First-principles data

compound & symmetry & case & theory & remark & result \\
\hline
hydroxylated m-ZrO$_2$(-111) at a bridging OH coverage of 4.5 nm⁻² & - & C atom (in C2F3O2; bonded to 3 F and C) of reacted CF3COOH (split into C2F3O2 (on Zr) and H (on O)), θ = 0.75 nm⁻² & r²SCAN+rVV10 & other products may be lower & smallest bonded C–F distance 1.32 Å; longest C-F bond distance 1.38 Å; C-C bond distance 1.55 Å; height relative to the topmost heavy atom of the surface before adsorption 1.8 Å \\
Ag monomer on bare TiN(100) & - & - & rev-vdW-DF2 & the same calculation in r2SCAN+rVV10 missed its lab check on metal adatoms; the program warned about an electronic state & energy of adsorption from the free atom (negative for stable adsorption) -1.442 eV \\
InGaZnO$_4$ in the amorphous phase & - & O atom (bonded to 3 In and 1 Zn; 2.69 Å from the defect) at an O vacancy holding one H (charge +1; as H on metal; the missing O was bonded to 2 In and 1 Zn; nearest metals In at 2.1 Å, In at 2.1 Å, Zn at 2.3 Å, Ga at 2.9 Å and Zn at 3.1 Å) & LAK on r²SCAN geometries & such values missed their lab check; a learned potential made the glass; the structure isn't a minimum in HSE06 & NQCC C_Q for ¹⁷O -2.72 MHz \\
borosilicate glass (BSG) with 4 B atoms per 15 Si atoms (Si$_{30}$B$_8$O$_{72}$ cell) & - & reaction B-O + H2O → B-OH + H-O of one molecule with one B-O bond, at one 1.37 Å bond picked for a low product, with the attacked B bonded to 3 O, and the leaving O to 2 B at an angle of 130° to the bond, in the product & r²SCAN+rVV10 & the glass is a bond-switching model & net atomic charge on the attacked B (Bader) 2.42 e; leaving O Bader charge -1.46 e; Bader charge of the oxygen from the molecule -1.43 e; Bader charge q(H) of the transferred atom 0.66 e \\
Ni(tmeda)(CH3)Cl adsorbed on Al/Ni-terminated NiAl(110) & - & tmeda: tetramethylethylenediamine & rev-vdW-DF2 & a bond is so stretched that an adsorbate may be little more than its pieces & C-C bond length of the adsorbed species 1.53 Å; r(Ni–Cl) within the adsorbate 2.25 Å \\
BH$_2$OC(CF$_3$)(CHC(CF$_3$)(O)) adsorbed on the Cu(111) surface & - & - & rev-vdW-DF2 & some starts fell apart, so it may be short-lived & shortest B–Cu bond length between adsorbate and surface 2.17 Å; shortest H–Cu bond length between adsorbate and surface 1.74 Å; shortest C–Cu bond length between adsorbate and surface 2.07 Å; shortest O–Cu bond length between adsorbate and surface 2.00 Å; d$_{max}$(B-H) within the adsorbate 1.26 Å; r(B–O) within the adsorbate 1.40 Å \\
regular O atom near the a-Al$_2$O$_3$/a-InGaZnO$_4$ interface & - & 3.2 Å into the amorphous Al2O3 from interface 1, total charge +1, reaction: O-H → H on another O, sought towards the channel's middle & HISS & one path at one site in one model; not checked against measurements & barrier for the forward reaction 0.81 eV \\
SiO$_2$(101) surface (α-cristobalite) bearing 4.9 OH/nm² as single silanols & - & reaction O-H* + Mo(NMe2)4 → O-Mo(NMe2)3* + HNMe2 (first ligand exchange), A = 1.63 nm² per surface cell & r²SCAN+rVV10 & not checked against measurements & adsorption energy before reaction (negative if bound) -0.97 eV; reaction energy for the lowest-energy site found, between separated reactants and separated products -1.06 eV \\
F on O's site in amorphous In-Ga oxide (In:Ga = 1:1) & - & mean over sites & HISS & a learned potential made the glass; not checked against measurements; the sites that gave a value needn't be typical & reaction energy ΔE for V_O (charge 0) + ½F$_2$ → filled site (charge +1) with E$_F$ at the conduction band minimum (negative if favourable) -4.41 eV; reaction energy ΔE for V_O (charge +2) + ½F$_2$ → filled site (charge +1) with E$_F$ at the conduction band minimum (negative if favourable) -5.20 eV \\
amorphous Ga-Zn-O with Ga:Zn = 1:1 & - & O atom (neighbours Ga at 1.92 Å (which has 3 O), Ga at 1.97 Å (5 O), Zn at 2.01 Å (4 O), Zn at 2.08 Å (5 O); 3.18 Å from the defect) at an O vacancy (charge +1; the missing O was bonded to 1 Ga and 3 Zn; nearest metals Ga at 1.9 Å, Zn at 2.5 Å, Zn at 2.6 Å, Zn at 2.7 Å and Ga at 3.6 Å) & LAK on r²SCAN geometries & not checked against measurements; a learned potential made the glass; this form is never the stable one in HSE06 & isotropic ¹⁷O hyperfine constant a$_{iso}$ -63.5 MHz; oxygen-17 principal hyperfine parameter A of smallest magnitude -53.1 MHz; ¹⁷O hyperfine principal value (intermediate in magnitude) -53.2 MHz; ¹⁷O hyperfine coupling A$_{zz}$ (largest-magnitude principal value) -84.3 MHz \\
Σ13 [-111] STGB on the (431) plane in BCC Fe & - & - & r2SCAN & r2SCAN probably overstates its magnetism & d$_{min}$(Fe-Fe) 2.35 Å \\
NH$_3$ on clean Si(111)-(2×2) with adatoms and rest atoms & - & not dissociated, surface concentration 0.65E14 cm-2 & RPA@PBEsol//r²SCAN+rVV10 & this method missed its lab check & ΔE$_{ads}$ (negative means binding) -0.76 eV \\
gas-phase dissociation InCl2(NMe2)⁺ → InCl2 + NMe2⁺ & - & - & ωB97M-V//ωB97X-D3(BJ) & not checked against measurements; a ground state's spin is unsure; the ion is taken intact, though it has a lower isomer & ΔE$_{diss}$(0 K) 3.19 eV \\
(111)-oriented Cu$_2$O with a clean surface & - & ligand transfer O* + Hacac → O-H* + acac*, which hands acac to a top Cu atom (originally bonded to 1 O), surface area of 1.24 nm² per cell & RPBE//r²SCAN+rVV10 & not checked against measurements & adsorption energy before reaction (negative if bound) -0.42 eV; reaction energy from the separated reactants to the product -0.32 eV \\
V2GaC & P63/mmc & r2SCAN structure & PBEsol + Boltzmann transport with a constant mean free path & not checked against measurements & orbital contribution to the transverse MR ratio (3-axis avg., B·λ = 100 T·nm) 0.94 %; orbital contribution to the transverse MR ratio (3-axis avg., B·λ = 1000 T·nm) 25 %; orbital Δρ/ρ (B ∥ I, three-axis average, Bℓ = 100 T nm) 0.44 %; orbital Δρ/ρ (B ∥ I, three-axis average, Bℓ = 1000 T nm) 12 % \\
dissociative electron ionisation of an isolated AlH$_2$Cl molecule giving neutral AlHCl, H⁺ and 2 outgoing electrons & - & - & PBE0-D3(BJ)//ωB97X-D3(BJ) & not checked against measurements & thermochemical reaction threshold ΔE(0 K) 16.98 eV \\
fluorinated (111) surface of cubic bixbyite Y$_2$O$_3$, 3.1 F atoms/nm² & - & reaction Y(CH3)* + 2 F* → Y vacancy + YF2(CH3)(g) at a top Y atom (originally bonded to 3 O and 3 F), surface area of 1.94 nm² per cell & rev-vdW-DF2//r²SCAN+rVV10 & not checked against measurements & energy change on desorption of the etch product 7.56 eV \\
a-Al$_2$O$_3$ slab with 7.2 surface OH per nm² & - & reaction PhPO3H2 → PC6H6O3* + H* (PhPO3H2 = phenylphosphonic acid), 1.11 nm² supercell, gas pressure 10 Pa & transition-state theory on r²SCAN+rVV10 & this method missed its lab check on sticking probabilities; includes a surface proton's move; no saddle was found; one patch of a glass that a learned potential made; the product can fall back, so it assumes a further step that takes 1 s; the slab has a lower form & log10 of the net turnover frequency in s⁻¹ at 150 °C, neglecting competing reactions 4.3; log10 of the net turnover frequency in s⁻¹ at 250 °C, neglecting competing reactions 4.3; log10 of the net turnover frequency in s⁻¹ at 350 °C, neglecting competing reactions 4.1; log10 of the net turnover frequency in s⁻¹ at 450 °C, neglecting competing reactions 2.1 \\
elemental ruthenium & P6$_3$/mmc, no. 194 & (0001)[1-100] shear with a fixed superimposed hydrostatic pressure of 8 GPa, other stresses relaxed to their hydrostatic values, stress and strain in excess of the hydrostatic preload & r2SCAN & - & Ru–Ru distance for the most elongated Ru–Ru neighbor pair under 14% shear strain 2.916 Å; Ru–Ru distance for the most elongated Ru–Ru neighbor pair under 17.5% shear strain 3.092 Å \\
sigma-9 (114)[1-10] symmetric tilt grain boundary in bcc W containing Co & - & solute coverage of one atom per 0.85 nm² & r2SCAN & not checked against measurements & E$_{seg}$^FS (substitutional site in bulk W → as-cleaved surface site, negative = bound) -1.57 eV \\
amorphous In-Ga oxide (In:Ga = 1:2) & - & O atom (bonded to 2 In and 1 Ga; 2.88 Å from the defect) at an O vacancy (charge +2; the missing O was bonded to 2 In and 2 Ga; nearest metals In at 2.1 Å, Ga at 2.4 Å, Ga at 2.5 Å, In at 2.5 Å and Ga at 3.6 Å) & LAK on r²SCAN geometries & such values missed their lab check; a learned potential made the glass & NQCC C_Q for ¹⁷O 4.89 MHz \\
gas-phase dissociation Ni(OMe)2⁺ → Ni(OMe)⁺ + OCH3 & - & - & ωB97M-V//ωB97X-D3(BJ) & not checked against measurements; a ground state's spin is unsure & ΔE$_{diss}$(0 K) 2.26 eV \\
pristine Rh(111) & - & ordered monolayer of the phosphonic acid C12H27O3P (R-PO(OH)2 → RPO3H* + ½ H2, R = dodecyl), 3.22 × 10¹⁴ molecules/cm², 1 per cell & rev-vdW-DF2 & this kind of calculation missed its lab check; such changes were mostly too negative & work function difference (coated minus uncoated) -1.41 eV \\
gas-phase dissociation AuMe3(PMe3) → AuMe2(PMe3) + CH3 & - & - & r²SCAN-D4//ωB97X-D3(BJ) & not checked against measurements & bond dissociation energy D_0 2.27 eV \\